DFT results

CaF2(111), top Ca atom (originally bonded to 7 F) carrying 1 NMe2 (the surface has 1 F fewer), 1.52 nm² cell by r²SCAN+rVV10 => Bader charge of the Ca atom 1.67 e, total Bader charge of the ligands -0.79 e, outward displacement of the Ca atom 0.07 Å, length of the Ca atom's shortest bond to the surface 2.35 Å, number of the Ca atom's remaining bonds to the surface 6